First-principles data

Compound, Space group, Theory, Result
Ba3Zr2O7, I4/mmm, r2SCAN, pressure derivative of the band gap 17.0 meV/GPa; calculated bandgap volume deformation potential α_V -2.22 eV; calculated a_V (lowest direct gap) -0.90 eV; incompressibility K 130 GPa
CsRbZnF5, Pmmm, r2SCAN, mean atomic volume 19.7 Å³ per atom